Simulation summary

Q: What does MACE-MPA-0 (machine-learned potential) give for Sr2MgReS6 (I4/m) (remark: doubtful: it relaxed to a cell whose proportions differ from the given one's by over 8%)?
A: The K0 is 66 GPa.

Q: What does PBE give for CdGa2O4 (Cc)?
A: The volume is 14.1 Å^3/atom.

Task: estimate the GFN1-xTB (tight binding) result for SiGe (R-3m).
Answer: volume 23.0 Å^3/atom

Q: What does PBE give for YInGa2O6 (R3)?
A: The calculated energy gap is 2.18 eV.

Q: What does r2SCAN give for Mg3S2Te (P3m1)?
A: The elastic Debye temperature θD is 285.4 K.

Task: estimate the PBE result for Ir2Ni2SiGe3 (Pm) (under an applied pressure of 12 GPa).
Answer: calculated energy gap 0.00 eV

Task: estimate the PBEsol result for Ga2Al2N3Sb (Pm) (-2.25% (001) biaxial strain).
Answer: mean density of states in a window of roughly ±0.2 eV centred on EF 0.090 states/eV per atom, energy relative to the unstrained structure 12.17 meV per atom and average in-plane normal stress (+ tensile, − compressive) -6.020 GPa

Task: estimate the SevenNet-l3i5 (machine-learned potential) result for Cu4NCl (P-43m).
Answer: volume 16.4 Å^3/atom